Calculated properties

crystal; space group; case; functional; mean outward shift of the defect site's first shell of neighbours [Å]; largest shift of a host atom [Å]
ZrIrGa5; #123; neutral antisite Ir on the Ga sublattice (11-fold site), 28-atom supercell; r²SCAN; -0.079; 0.306